Computed values

Compound  Space group  Case  Method  Energy of hydrolysis to H2S [eV per H₂O]
AgBa2FeS4  P21/m, no. 11  anion: S  r2SCAN+rVV10  -0.03
sodium lutetium sulfide  R-3m, no. 166  anion: S, start: crystal  r²SCAN  -0.33
NiAs-type CoS  P63/mmc  anion: S  r²SCAN  0.23